Simulation summary

Calculations on the gas-phase ion-pair formation e⁻ + cyclohexanone → C6H9O⁺ (SMILES O=C1[CH]CCCC1) (rearranged) + H⁻ + e⁻ with B2GP-PLYP-D3(BJ)//ωB97X-D3(BJ) (remark: not checked against measurements) yield a thermodynamic threshold (T = 0 K) of 10.74 eV.
With RPBE ΔSCF on r2SCAN+rVV10 geometries, we obtain for a C atom (in C2H5; bonded to 2 H and C, and to Ir of the surface) of reacted GaEt3 (split into C2H5Ga (on Ir and O), C2H5 (on O) and C2H5 (on Ir)) on Ir(111) with one fcc-bound O atom per four top-layer Ir atoms (2×2 periodicity) (adsorbed at a surface density of 0.98 × 10¹⁴ per cm²) (remark: its lab check passed, but had no case like this; other products may be lower) a C 1s core-electron binding energy (CEBE) from E$_F$ on a scale anchored to one measured line of 282.80 eV.
With r2SCAN-D4/SMD//B3LYP-D4, we obtain for the wet-etch step in which aqueous OH⁻ and N(CH$_3$)$_4$⁺ together break the Si-O bond of the SiO$_2$ model Si(OH)$_2$F-OSiH$_3$ (3 more waters included explicitly, 1 mol dm⁻³ etchant with its components already associated, proceeds associatively, not by the lowest path found) (remark: this method missed its lab check) a Gibbs free energy of activation ΔG‡ at 25 °C for the greatest climb from the reactants or any previously reached minimum of 55.7 kJ mol⁻¹.
With HSE06 ΔSCF, we obtain for an O atom (bonded to 2 Si at 1.61 to 1.64 Å with an angle of 128°; 1.7 Å into the amorphous SiO2 from the Si/SiO2 interface at the channel's lower face) in a stack of Al$_2$O$_3$/SiO$_2$/Si(001) (remark: atoms' shifts narrowly missed their lab check; one small model of the interface) a ΔE$_B$(O 1s) relative to the average inside the amorphous SiO$_2$ on the upper channel face of -0.44 eV.
Calculations on an added Mo atom in a-Ru$_{50}$Ti$_{50}$ (seeded in the largest open-volume sites and relaxed, site-averaged) with PBEsol on r2SCAN geometries (remark: the same calculation in r2SCAN missed its lab check; a learned potential made the glass; single hops understate the barrier to diffusion) yield a minimum single-hop barrier of 1.31 eV.
With r2SCAN on r2SCAN+rVV10 geometries, we obtain for a Si atom (bonded to 3 H and N) of intact adsorbed SiH3(NiPr2) on bare RuAl(110) (coverage 1.00 per nm²) (remark: at best metastable, as a reacted form is lower) a net Bader charge of the silicon atom in the ground state of 2.73 e.
Calculations on the gas-phase dissociative ionization e⁻ + ZnCl(acac) → Zn(acac) + Cl⁺ + 2 e⁻ (acac: acetylacetonato) with PBE0-D3(BJ)//ωB97X-D3(BJ) (remark: not checked against measurements) yield a thermodynamic threshold (T = 0 K) of 17.52 eV.
With r2SCAN on r2SCAN+rVV10 geometries, we obtain for an O atom (in Cl2HHfO; bonded to H and Hf; accepting an H bond from O) of the adsorbed product of the step O-HfCl3* + H2O → O-HfCl2(OH)* + HCl (earlier: HfCl4 binds at O-H and loses Cl as HCl) on hydroxylated α-Al2O3(0001), with 15.3 bridging OH per nm² (coverage 0.73 per nm²) (remark: the product may have lower forms) a net Bader charge of the oxygen atom in the ground state of -1.29 e, a Bader charge on core-ionised O, counting the hole's positive charge of -0.77 e and a change in adsorbate Bader electron population from the ground state to the core-hole state (overestimates electron transfer) of 0.19.
With r2SCAN on HSE06 geometries, we obtain for a B–Sn defect pair ($\mathrm{B_{Si}}$–$\mathrm{Sn_{Si}}$) in alpha-quartz SiO$_2$ (charge 0, spin 1/2, about C1 symmetry, nucleus: O with 1 B at 1.49 Å and 1 Si at 1.65 Å, 2.1 Å from the atom with the most spin) a quadrupolar coupling constant χ of oxygen-17 of 8.05 MHz and a net unpaired spin inside the atomic Voronoi polyhedron of 0.425 electrons.
Calculations on Fe (space group Im-3m) (under [111] uniaxial tensile stress) with DFT (PBEsol) (remark: functionals differ widely for this metal; past the first instability in PBEsol) yield a true stress at 25% tensile strain of 32.1 GPa, a true stress at 27.5% tensile strain of 32.6 GPa, a true stress at 30% tensile strain of 32.8 GPa, a true stress at 32.5% tensile strain of 32.6 GPa and a true stress at 35% tensile strain of 32.1 GPa.
With harmonic transition-state theory on RPBE//rev-vdW-DF2, we obtain for the reaction Ru(CH3)(Cp)* → Ru(CH3)* + (Cp)* on Ru(0001) (remark: DFT didn't follow the whole path) a log10 of the forward rate coefficient in s⁻¹ at 200 °C of 8.9, a log10 of the forward rate coefficient in s⁻¹ at 300 °C of 9.6, a log10 of the forward rate coefficient in s⁻¹ at 400 °C of 10.2 and a common logarithm of the rate constant of the back reaction in s⁻¹ per site, at 300 °C and unit coverages of 3.7.
With r2SCAN with HSE06 band edges, we obtain for interstitial Cl in rutile GeO2 (space group P42/mnm) (with the pure elements as reservoirs) (remark: a lower state may be missing; not checked against measurements) a midgap formation energy of 8.04 eV and a thermodynamically stable charge state at E$_F$ = E$_{VBM}$ + E$_g$/2 of 1 e.
With r2SCAN+rVV10//rev-vdW-DF2, we obtain for the reaction Ni(CH2CHCH)(Cp)* → Ni(Cp)* + CH2CHCH* on Ni(111) (remark: the same calculation in rev-vdW-DF2 missed its lab check) a barrier height from the adsorbed reactant to the transition state of 0.18 eV.
Calculations on the gas-phase dissociative ionization e⁻ + i-C3F7CN → i-C3F7 + CN⁺ + 2 e⁻ (parent molecule: heptafluoroisobutyronitrile) with r2SCAN-D4//ωB97X-D3(BJ) yield a thermodynamic threshold (T = 0 K) of 18.36 eV.
With LAK + Landauer transport, we obtain for Ag at the Σ5 (310)[001] symmetric tilt grain boundary of Cu (fcc) (occupying Cu lattice sites, 1.24 solutes per nm²) (remark: the same calculation in r2SCAN missed its lab check on pure metals' clean boundaries) a ΔRA relative to the clean boundary of 0.007 fΩ m², an area-specific resistance of 0.164 fΩ m², a mean probability of electron backscattering at the interface of 15.8 % and a G/A (Landauer) of 0.9615 ×10¹⁵ S/m².
With DFT-LDA, we obtain for cation–anion codoped Pca2₁ HfO$_2$ (Sc on 3.12% of cation sites, F on 1.56% of anion sites) (unstressed, disorder represented by a single Hf$_{31}$ScO$_{63}$F quasirandom cell) (remark: not checked against measurements) a bulk modulus (Voigt–Reuss–Hill average) of 237 GPa and a shear modulus (Voigt–Reuss–Hill average) of 119 GPa.
Calculations on the gas-phase reaction Hf(OH)(OMe)3 → Hf(OH)(OMe)2 + OMe with a collision-limit estimate on PBE0-D3(BJ) (remark: not checked against measurements) yield a log10 k$_∞$ (s⁻¹), upper bound, 200 °C of -32.3, a log10 k$_∞$ (s⁻¹), upper bound, 300 °C of -23.3 and a log10 k$_∞$ (s⁻¹), upper bound, 400 °C of -17.0.
Calculations on the Ne-graphene system (single atom, defect-free sheet, no substrate) with transition-state theory on rev-vdW-DF2 on r2SCAN+rVV10 geometries (remark: not checked against measurements; bonds of the sheet break open; rough, by a factor of ten or more; no tunnelling) yield a log10(rate/s⁻¹) for single-pore barrier crossing from the gas (p = 1 bar, T = 25 °C) of -249.9 and a log10(rate/s⁻¹) for single-pore barrier crossing from the gas (p = 1 bar, T = 400 °C) of -107.4.
With PBEsol ΔSCF on HSE06+D3(BJ) geometries, we obtain for an O atom (bonded to 1 H at 0.96 Å and 1 Si at 1.61 Å with an angle of 120°; 3.3 Å into the amorphous SiO2 from the interface) in a stack of a-SiO$_2$-coated MoS$_2$ monolayer (remark: atoms' shifts narrowly missed their lab check; one small model of the interface) a ΔBE(O 1s) vs. the amorphous SiO$_2$ interior mean of 0.51 eV, an initial-state contribution to the O 1s core-level shift relative to the mean line inside the amorphous SiO$_2$ of -0.09 eV and an electronic relaxation contribution to the O 1s BE shift from the average over interior oxygen atoms of the amorphous SiO$_2$ of 0.60 eV.
Calculations on polar orthorhombic (Pca21) HfO2 with Ti on 6.25% of the cation sites (stress-free, one quasi-random Hf30Ti2O64 cell, single domain, axis 1 the long one and 3 along the polarization as counted from fluorite) with r2SCAN+rVV10 (remark: not checked against measurements) yield a C44 of 96 GPa, a C55 of 93 GPa and a C66 of 138 GPa.
With ωB97X-D3(BJ), we obtain for the gas-phase oxidative addition Ir(MeCp) + NH3 → IrH(MeCp)(NH2) a S(TS) − S(separated reactants) at 298 K and 1 bar on the singlet spin surface of -163.5 J/(mol K) and a zero-point energy of the singlet transition state relative to the separated reactants of -0.3 kJ mol⁻¹.
Calculations on Co substituting for Ti ($\mathrm{Co_{Ti}}$) in TiN (space group Fm-3m) (rich limits from the elemental reference phases or the onset of spontaneous vacancy formation, neglecting secondary compound phases) with PBEsol on r2SCAN geometries (remark: not checked against measurements) yield a solution energy of Co under Ti-rich conditions, relative to bulk Co of 3.32 eV and a solution energy of Co under N-rich conditions, relative to bulk Co of 0.79 eV.
With RPBE//rev-vdW-DF2, we obtain for the surface reaction SiFI3* → SiFI2* + I* on the Ni-terminated δ-Ni2Si(100) surface (axes b < a < c) (remark: not checked against measurements) a reaction energy with each species adsorbed separately of -1.95 eV.
Calculations on the reaction O-H* + Ru(EtCp)(dmpd) → O-Ru(dmpd)* + EtCpH (Ru(EtCp)(dmpd) = (2,4-dimethylpentadienyl)(ethylcyclopentadienyl)ruthenium) on Cu$_2$O(100) surface bearing 5.6 bridging OH groups per nm², representing the native oxide of copper (1.43 nm² surface unit cell) with HSE06-D3(BJ)//r2SCAN+rVV10 (remark: r2SCAN+rVV10 missed its lab check on barriers; a higher saddle may lie on the way; crowded by its periodic images) yield a ΔE‡ (from the adsorbed state) of 2.13 eV.